crystal; symmetry; case; theory; remark; surface energy [J/m²]
MnP-type RhSb; -; (001) face, 15.8 Å thick film; DFT-LDA; doubtful: it includes the strain energy of another functional's geometry; 1.27
intermetallic BaMgAu; P6̄2m; (101̄0) face, 7.0 Å thick film; MACE-MPA-0 (machine-learned potential); -; 0.43
Nb5Mo4; I4/mmm; (110) surface, 20.4 Å film; GGA-PBEsol; -; 2.71
alpha-sodium monouranate; -; (100) face, 11.4 Å thick film; GGA-PBEsol; -; 0.52
intermetallic Ag₈Al; I4/mmm; (100) face, 12.8 Å thick film; HISS; doubtful: it includes the strain energy of another functional's geometry; 0.97
intermetallic BaLa₂Pt; R3̄m; (112̄0) face, 4.2 Å thick film; r²SCAN; -; 0.68
InCdPS; R3m; (112̄0) face, 6.2 Å thick film; PET-OMat-S+D3(BJ) (machine-learned potential); -; 0.70
ScCoC₂ (scandium cobalt carbide); P4/nmm; (100) face, 5.0 Å thick film; HISS; doubtful: it includes the strain energy of another functional's geometry; 2.55
Al5PSb4; R3m; (11-20) surface, 6.4 Å film; HISS; doubtful: it includes the strain energy of another functional's geometry; 0.72
LuYO₄ (lutetium yttrium oxide); Cm; (010) face, 9.1 Å thick film; MACE-MPA-0 (machine-learned potential); -; 1.25
PtCaGeSi₂; I4mm; (100) face, 6.4 Å thick film; MACE-MPA-0 (machine-learned potential); -; 0.82
AgBaSeF; P4/nmm; (100) face, 8.6 Å thick film; GGA-PBEsol; -; 0.58
Ag₈Ge (silver germanide); I4/mmm; (100) face, 8.6 Å thick film; r²SCAN+SOC; doubtful: it includes the strain energy of another functional's geometry; 1.01
Ti6C3N2; C2/m; (110) surface, 8.7 Å film; GGA-PBEsol; -; 3.00
intermetallic FeCo₃Ni₂; P3m1; (112̄0) face, 6.1 Å thick film; EAM (force field); -; 2.12
ZrTaAg; P4/nmm; (100) surface, 6.8 Å film; PET-OMat-S (machine-learned potential); -; 1.78
LaPdGaAl; R3m; (11-20) surface, 8.5 Å film; DFT-LDA; doubtful: it includes the strain energy of another functional's geometry; 1.42
BaPdO₃ (barium palladium oxide); P6₃mc; (101̄0) face, 19.6 Å thick film; r²SCAN; -; 0.55
Rb₂Cs₂OAt₂; I4/mmm; (100) face, 14.2 Å thick film; optB86b-vdW; doubtful: it includes the strain energy of another functional's geometry; 0.24
InGa₄P₅ (indium gallium phosphide); R3m; (112̄0) face, 7.8 Å thick film; r²SCAN; -; 0.80
intermetallic V₄Cr₅; I4/mmm; (110) face, 12.2 Å thick film; GGA-PBEsol; -; 3.14
CaAg₂ZnF₈ (calcium silver zinc fluoride); C2/m; (010) face, 3.4 Å thick film; PET-MAD-S 1.6 (machine-learned potential); -; 0.44
CsSbF4; C2; (100) surface, 7.5 Å film; mBEEF; doubtful: it includes the strain energy of another functional's geometry; 0.13
Ta2InSe2S2; Imm2; (100) surface, 5.1 Å film; r²SCAN; -; 0.89
BaInGe; P3m1; (11-20) surface, 11.4 Å film; r²SCAN; -; 0.62
intermetallic Ti₂Ga₃; P4/m; (110) face, 8.8 Å thick film; r²SCAN+SOC; doubtful: it includes the strain energy of another functional's geometry; 2.13
Fe₂AlB₂ (iron aluminum boride); P4/mbm; (100) face, 8.3 Å thick film; r²SCAN; doubtful; 2.76
CaSb; P63/mmc; (11-20) surface, 14.2 Å film; HSE; doubtful; 0.68
BaSr3Pd; I4mm; (100) surface, 12.1 Å film; GGA-PBEsol; -; 0.41
intermetallic TaW₆; I4/mmm; (100) face, 4.8 Å thick film; HSE03; doubtful: it includes the strain energy of another functional's geometry; 4.35
In₅P₂Sb₃; Immm; (010) face, 11.5 Å thick film; GGA-PBEsol; -; 0.29
intermetallic Ti₂TaIr; P4/mmm; (110) face, 4.4 Å thick film; PET-OMAD-S (machine-learned potential); -; 2.01